Computed values

Re on the C site (ReC) in 3C-SiC (space group F-43m) (charge +1, 2 unpaired electrons, Re relaxed off the site, no free-carrier scattering, 1e20 defects/cm³) was studied in PBEsol (partly with r2SCAN force constants) + T-matrix and Boltzmann transport (remark: the same calculation in r2SCAN missed its lab check on dopants that give free carriers; the defect's scattering is probably a little low; leaves out scattering by the defect's spin or reorientation; from a small supercell, whose images affect the defect strongly), where its mean phonon-defect scattering rate at 2 THz (force-constant perturbation only) equals 0.22 ns⁻¹, its mean phonon-defect scattering rate at 3 THz (force-constant perturbation only) equals 1.3 ns⁻¹, its mean phonon-defect scattering rate at 4 THz (force-constant perturbation only) equals 5.6 ns⁻¹, its mean phonon-defect scattering rate at 6 THz (force-constant perturbation only) equals 74 ns⁻¹, its mean phonon-defect scattering rate at 8 THz (force-constant perturbation only) equals 180 ns⁻¹ and its mean phonon-defect scattering rate at 12 THz (force-constant perturbation only) equals 150 ns⁻¹.
S on the O site (SO) in rhombohedral ZnInGaO4 (space group R3m) (ordered model, (1 Ga + 3 Zn)-coordinated O site, neutral, 1e20 defects/cm³) was studied in r2SCAN + T-matrix and Boltzmann transport (remark: this method missed its lab check; the real, disordered material conducts heat much less well), where its mean phonon-defect scattering rate at 0.5 THz (force-constant perturbation only) equals 0.0036 ns⁻¹ and its mean phonon-defect scattering rate at 1.5 THz (force-constant perturbation only) equals 0.73 ns⁻¹.
Within r2SCAN + T-matrix and Boltzmann transport, a Ru substitutional (RuC) in cubic C (space group Fd-3m) (charge +1, 1 unpaired electron, no free-carrier scattering, 1e20 defects/cm³) (remark: this method missed its lab check on dopants that give free carriers; leaves out scattering by the defect's spin or reorientation; rough, as its electronic state depends on the k-points; sensitive to a small gap between the defect's levels) is found to have a mean phonon-defect scattering rate at 4 THz (force-constant perturbation only) of 0.63 ns⁻¹, a mean phonon-defect scattering rate at 6 THz (force-constant perturbation only) of 3.7 ns⁻¹, a mean phonon-defect scattering rate at 8 THz (force-constant perturbation only) of 16 ns⁻¹, a mean phonon-defect scattering rate at 12 THz (force-constant perturbation only) of 220 ns⁻¹, a mean phonon-defect scattering rate at 16 THz (force-constant perturbation only) of 170 ns⁻¹ and a mean phonon-defect scattering rate at 24 THz (force-constant perturbation only) of 110 ns⁻¹.
Within PBEsol (partly with r2SCAN force constants) + T-matrix and Boltzmann transport, interstitial Fe in alpha-Al2O3 (space group R-3c) (charge +1, 3 unpaired electrons, no free-carrier scattering, 1e20 defects/cm³) (remark: the same calculation in r2SCAN missed its lab check on dopants that give free carriers; the defect's scattering is probably a little low; leaves out scattering by the defect's spin or reorientation; sensitive to a small gap between the defect's levels) is found to have a mean phonon-defect scattering rate at 2 THz (force-constant perturbation only) of 2.6 ns⁻¹, a mean phonon-defect scattering rate at 3 THz (force-constant perturbation only) of 17 ns⁻¹, a mean phonon-defect scattering rate at 4 THz (force-constant perturbation only) of 64 ns⁻¹, a mean phonon-defect scattering rate at 6 THz (force-constant perturbation only) of 170 ns⁻¹, a mean phonon-defect scattering rate at 8 THz (force-constant perturbation only) of 160 ns⁻¹ and a mean phonon-defect scattering rate at 12 THz (force-constant perturbation only) of 160 ns⁻¹.
Fe on the Ga site (FeGa) in β-Ga2O3 (octahedral Ga site, charge +1, 2 unpaired electrons, no free-carrier scattering, 1e20 defects/cm³) was studied in r2SCAN + T-matrix and Boltzmann transport (remark: this method missed its lab check on dopants that give free carriers; the defect's scattering is probably a little low; leaves out scattering by the defect's spin or reorientation; the change in the bonds probably reaches beyond the atoms calculated; the longest shear waves are probably too slow), where its mean phonon-defect scattering rate at 1 THz (force-constant perturbation only) equals 0.078 ns⁻¹.
As on Zn's site in ZnTe (space group F-43m) (charge +1, no free-carrier scattering, 1e20 defects/cm³) was studied in PBEsol (partly with r2SCAN force constants) + T-matrix and Boltzmann transport (remark: the same calculation in r2SCAN missed its lab check on dopants that give free carriers; the defect's scattering is probably a little low; from a small supercell, whose images affect the defect strongly), where its mean phonon-defect scattering rate at 0.5 THz (force-constant perturbation only) equals 0.65 ns⁻¹, its mean phonon-defect scattering rate at 1 THz (force-constant perturbation only) equals 37 ns⁻¹, its mean phonon-defect scattering rate at 1.5 THz (force-constant perturbation only) equals 47 ns⁻¹ and its mean phonon-defect scattering rate at 2 THz (force-constant perturbation only) equals 29 ns⁻¹.